MnPdP (P4/nmm), neutral Va_Pd defect, 24-atom cell / LDA / average DOS within approximately ±0.4 eV of the Fermi level: 0.576 states/eV per atom / spin polarization around the Fermi energy: -29.19 % / net spin magnetisation per cell: 14.77 Bohr magnetons / maximum spin magnetic moment on a single atom: 1.939 Bohr magnetons
Ba2YPdO6 (Fm-3m), neutral Va_Pd defect, 40-atom cell / r²SCAN+SOC / average DOS within approximately ±0.4 eV of the Fermi level: 0.917 states/eV per atom